Q: What does PBEsol give for Ta2MoB6 [R-3m] (remark: doubtful: the cell and its end members may not have kept one structure)?
A: The enthalpy of mixing ΔH_mix from the P6/mmm end members TaB2 and MoB2 is 6.677 meV atom⁻¹.

Q: What does PET-OMAD-S (machine-learned potential) give for TaMo2B6 [R-3m] (remark: doubtful: the cell and its end members may not have kept one structure)?
A: The enthalpy of mixing ΔH_mix from the P6/mmm end members TaB2 and MoB2 is -0.109 meV atom⁻¹.